DFT results

With MS-PBEl, we obtain for the neutral V_Al defect in tetragonal Al2CuSe4 [P-42m] (28-atom supercell) (remark: doubtful: the average over energy may be far from the value at the Fermi level itself, and can even change the other way) an average DOS within approximately ±0.4 eV of the Fermi level of 0.433 states/eV per atom.
Calculations on the Hf_Zr defect in triclinic ordered Zr0.5Ti0.5MoC2 [P-1] (1 out of 4) with r2SCAN+SOC yield an average DOS within approximately ±0.4 eV of the Fermi level of 0.325 states/eV per atom.
With OFR2, we obtain for the C_P defect in tetragonal Pt5MgP [P4/mmm] (1 out of 4) an average DOS within approximately ±0.4 eV of the Fermi level of 0.477 states/eV per atom.
Calculations on Co5Ni2Al7 [P-1] with r²SCAN yield an average DOS within approximately ±0.4 eV of the Fermi level of 0.332 states/eV per atom, a spin polarization P close to the Fermi level of 35.82 % and a maximum atom-resolved spin moment of 0.800 Bohr magnetons.
Calculations on Li substituting for Au in Ta2AuAl [Immm] (1 in 9) with GGA-PBEsol yield an average DOS within approximately ±0.4 eV of the Fermi level of 0.597 states/eV per atom.
Calculations on Pd substituting for Cu (next to 8 Cu and 4 Pt) in Pt2AuCu5 [I4/mmm] (1 in 20) with HSEsol yield an average DOS within approximately ±0.4 eV of the Fermi level of 0.256 states/eV per atom.
Calculations on the Fe_Mn defect in tetragonal Rh2MnMg [P4/mmm] (1 out of 8) with GGA-PBEsol yield an average DOS within approximately ±0.4 eV of the Fermi level of 0.667 states/eV per atom, a spin polarization P close to the Fermi level of -5.33 %, a total spin moment per cell of 0.359 Bohr magnetons and a maximum atom-resolved spin moment of 3.389 Bohr magnetons.
With r2SCAN+D3(BJ), we obtain for tetragonal ordered Nb2Se0.25S0.75 [I4mm] an average DOS within approximately ±0.4 eV of the Fermi level of 0.548 states/eV per atom and a ΔE_mix vs. P4/nmm Nb2Se and P4/nmm Nb2S of 3.914 meV/atom.